First-principles data

InPt2ScLu (space group P4_2/mnm)
functional: DFT (r2SCAN)
net magnetic moment μ: 0.0 Bohr magnetons per atom

Ni2PdP (space group Cmcm)
functional: DFT (r2SCAN)
net magnetic moment μ: 0.0 Bohr magnetons per atom

β-NaFeO2-type GaLiS2
functional: r2SCANh
net magnetic moment μ: 0.0 Bohr magnetons per atom

Ag2LaLiP2 (space group P-3m1)
functional: hybrid DFT (HSE06)
net magnetic moment μ: 0.0 Bohr magnetons per atom

RbCuHfTe3 (space group Cmcm)
functional: DFT (r2SCAN)
net magnetic moment μ: 0.0 Bohr magnetons per atom

Cd2Na2O3 (space group I4_1md)
functional: DFT (r2SCAN)
net magnetic moment μ: 0.0 Bohr magnetons per atom

SnCr2S4 (space group Imma)
functional: DFT (r2SCAN)
net magnetic moment μ: 0.9 Bohr magnetons per atom

Ca4SbAsO (space group P4/nmm)
functional: r2SCAN+rVV10
net magnetic moment μ: 0.0 Bohr magnetons per atom

Pd4S (space group I4_1/amd)
functional: r2SCAN+rVV10
net magnetic moment μ: 0.0 Bohr magnetons per atom

ordered Sr0.8Ca0.2O (space group C2/m)
functional: hybrid DFT (HSE06)
net magnetic moment μ: 0.0 Bohr magnetons per atom

ReK2F6 (space group P-3m1)
functional: DFT-PBE
net magnetic moment μ: 0.0 Bohr magnetons per atom

Fe2O3 (space group C2/m)
functional: DFT-PBE
net magnetic moment μ: 0.0 Bohr magnetons per atom
measured: Fe2O3 (γ, Fd-3m): saturation moment per atom 0.49 μB (approximate)